Formula  Case  Functional  Remark  Segregation energy relative to the middle of the film (negative if favorable) [eV per N]
isolated slab with 6 metal-atom layers built from bulk ferroelectric Pca21 HfO₂ in the (111) orientation  polar axis c, with 1 × (OH⁻ added on the positive face and H⁺ added on the negative face), doped with 2 N for O and 1 O vacancy per 45 Å² cell, dopants in the outermost cation layer at the polarization's negative face  PBEsol on r2SCAN+rVV10 geometries  the same calculation in r2SCAN+rVV10 missed its lab check; includes a lasting rearrangement of the host; the doped film is only metastable with the dopants in the middle  -0.682